DFT results

- MoTiSiC3 (space group No. 156): MACE-MPA-0 (machine-learned potential) (remark: without LO-TO splitting) highest phonon wavenumber at q = 0 (without LO–TO splitting) 696 cm-1
- NbMoSSe3 (space group No. 156): HSE06+D3(BJ) V/N 19 A^3/atom